Within r2SCAN+rVV10, monoclinic SrY₂Te₄ (P2/m, no. 10) is found to have a me* (DOS) of 0.60 m_e, an effective DOS Nc (T = 300 K) of 1.2e+19 per cm³, an energy offset of the second conduction band from the first of 1.19 eV, an effective mass of holes of 0.49 m_e, an effective hole mass for density of states calculations of 0.62 m_e and an effective valence band density of states (300 K) of 1.2e+19 per cm³. Within DFT (r2SCAN), triclinic Y₄PdO₇ (P1̄, no. 2) is found to have a me* (DOS) of 2.2 m_e, an effective DOS Nc (T = 300 K) of 8.2e+19 per cm³, an energy offset of the second conduction band from the first of 1.59 eV, an effective mass of holes of 2.6 m_e, an effective hole mass for density of states calculations of 7.4 m_e and an effective valence band density of states (300 K) of 5.1e+20 per cm³. Within DFT (r2SCAN), Lu4MnS7 (Cm) is found to have a me* (DOS) of 0.71 m_e, an effective DOS Nc (T = 300 K) of 1.5e+19 per cm³, an energy difference from the first conduction band to the next with the same spin of 0.56 eV, an effective mass of holes of 2.8 m_e, an effective hole mass for density of states calculations of 5.8 m_e and an effective valence band density of states (300 K) of 3.5e+20 per cm³. Within DFT (r2SCAN), trigonal KTlIrF₆ (P3̄1c, no. 163) is found to have a me* (DOS) of 20 m_e, an effective DOS Nc (T = 300 K) of 2.2e+21 per cm³, an energy difference from the first conduction band to the next with the same spin of 2.41 eV, an effective mass of holes of 12 m_e, an effective hole mass for density of states calculations of 11 m_e and an effective valence band density of states (300 K) of 9e+20 per cm³.